First-principles data

r²SCAN+D3(BJ) predicts that Mo2SSe2Te (P3m1) has a unit-cell edge length a of 3.325 angstrom, a lattice parameter c of 26.20 angstrom, a theoretical density of 6.747 g cm⁻³ and a ⟨dNN⟩ of 2.521 angstrom.
PBEsol gives CsNaNiF4 (I4mm) a magnetization M of 0.29 μB/atom.
r2SCAN gives Li3Ni4SnO8 (P-1) a maximum local spin moment of 1.650 μ_B.
PBE gives V3Mn3Ga2N2 (P-4m2) (-1.5% biaxial strain in the (110) plane) a calculated bandgap energy of 0.00 eV.
PBE predicts that TaPb2CGe2 (P3m1) (at 0.5 GPa) has a volume of 22.7 Å³/atom.
PBE gives zinc-blende InAs (F-43m) (+3% biaxial strain in the (110) plane, other dimensions held) an E_strain of 16.80 meV/atom and an average in-plane normal stress (+ tensile, − compressive) of 3.091 GPa.
PBE gives a two-dimensional (2D) nanosheet of SnPtS2Se2 (strained +0.8% along both in-plane axes) a ⟨dNN⟩ of 2.499 angstrom, an out-of-plane distance between the outermost atoms of 3.099 angstrom, a shortest bond length from Sn to its first coordination sphere of 2.604 angstrom and a distance from tin to the furthest atom in its first coordination sphere of 2.715 angstrom.
PBE gives CaCu5-type NdPt5 (-1% axial strain in the [0001] direction) a density of states within about 0.2 eV of the Fermi energy of 1.722 states/eV per atom, a spin polarisation near the Fermi level of 58.12 %, a maximum local spin moment of 3.038 μ_B, an E_strain of 1.713 meV/atom and a uniaxial stress (tension positive) of -2.754 GPa.
PBE gives spinel CoRh2O4 ((001) biaxial strain, ε = -0.75%) a volume of 11.1 Å³/atom.
r2SCAN predicts that Zr3Ti2N5 (C2/m) (+2.25% shear strain between [001] and [010]) has a ⟨dNN⟩ of 2.167 angstrom, a shortest bond length from N to its first coordination sphere of 2.129 angstrom and a distance from nitrogen to the furthest atom in its first coordination sphere of 2.354 angstrom.
PBE+D3(BJ) gives CdGePAs (R3m) (at 2 gigapascals) a volume of 23.5 Å³/atom.
LDA predicts that ordered Sn1.5Si0.5C (P3m1) has a density of states within about 0.2 eV of the Fermi energy of 0.298 states/eV per atom.